Calculated properties

[transition-state theory on rev-vdW-DF2//r²SCAN+rVV10] α-cristobalite SiO2(101) with 4.9 single silanols per nm², reaction O-H* + SnCl4 → O-SnCl3* + HCl (first ligand exchange), 1.63 nm² cell (remark: r2SCAN+rVV10 missed its lab check on barriers; the products lie above the transition state): log10 reaction rate (s⁻¹ per free site, from the gas, 1 Torr, 100 °C) = -4.1, log10 reaction rate (s⁻¹ per free site, from the gas, 1 Torr, 200 °C) = -3.2, log10 reaction rate (s⁻¹ per free site, from the gas, 1 Torr, 300 °C) = -2.6, log10 reaction rate (s⁻¹ per free site, from the gas, 1 Torr, 400 °C) = -2.1, base-10 logarithm of the forward reaction rate constant (s⁻¹) from the adsorbed complex at 100 °C = 1.2, base-10 logarithm of the forward reaction rate constant (s⁻¹) from the adsorbed complex at 200 °C = 3.5
[transition-state theory on HSE06-D3(BJ)//r²SCAN+rVV10] hydrogen-passivated (2×1) reconstruction of the germanium (001) surface, outside the reaction site, reaction GeH3CH3(g) → GeH2CH3* + H* (dissociative adsorption) at the two atoms of one dimer (bare Ge and bare Ge), 2.56 nm² surface cell (remark: r2SCAN+rVV10 missed its lab check on barriers): base-10 logarithm of the per-site rate (s⁻¹, per free site) of barrier crossing from the gas at 1 Torr and 300 °C = 1.3, base-10 logarithm of the per-site rate (s⁻¹, per free site) of barrier crossing from the gas at 1 Torr and 400 °C = 1.4, base-10 logarithm of the per-site rate (s⁻¹, per free site) of barrier crossing from the gas at 1 Torr and 500 °C = 1.4, log10 of the surface reaction rate constant in s⁻¹, starting from the adsorbed state, at 300 °C = 6.8, log10 of the surface reaction rate constant in s⁻¹, starting from the adsorbed state, at 400 °C = 7.6, log10 of the surface reaction rate constant in s⁻¹, starting from the adsorbed state, at 500 °C = 8.2